Simulation summary

- α-cristobalite SiO2(101) with a single-silanol density of 4.9 × 10^14 cm⁻², etch step (*O)2(*S)SiF + H(g) → (*O)(*S)SiF• + *OH (H• breaking the Si-O back bond, from the O side; S in place of one of the site's O neighbours), 1.63 nm² cell: transition-state theory on ωB97M-V//r2SCAN+rVV10 with a CCSD(T) cluster correction (remark: this method missed its lab check on barriers; a lower path may exist; semilocal DFT tends to lower or remove radicals' barriers) log10 of the rate of crossing the barrier in s⁻¹ (from the gas at 1 Torr, per free site, 25 °C) -27.1, log10 of the rate of crossing the barrier in s⁻¹ (from the gas at 1 Torr, per free site, 250 °C) -13.2, log10 of the rate of crossing the barrier in s⁻¹ (from the gas at 1 Torr, per free site, 600 °C) -5.9